First-principles data

PBEsol ΔSCF on r2SCAN+rVV10 geometries gives a surface C atom (bonded to 3 C, and to B of the adsorbate; 0.1 Å above the adsorbate-free surface's top heavy atom) beside reacted BCl3 (split into BCl2 (on C) and Cl (on C)) on bare diamond(100), with symmetric dimers (2×1) (adsorbate coverage of 0.99 per nm²) (remark: its lab check passed, but had no case like this; other products may be lower) a C 1s BE (vs. E_vac of the adsorbate-free surface, one-point calibration to experiment) of 290.63 eV and a C 1s core-level shift with respect to the substrate line of -0.43 eV.
rev-vdW-DF2 gives an ordered monolayer of the phosphonic acid C11H25O3P (R-PO(OH)2 → RPO3H* + ½ H2, R = undecyl) on bare Rh(111) surface (4.6 molecules/nm², 2 per cell) (remark: this kind of calculation missed its lab check) a d_SAM (top uncoated-surface atom to top adsorbate atom, excl. H) of 14.8 angstrom.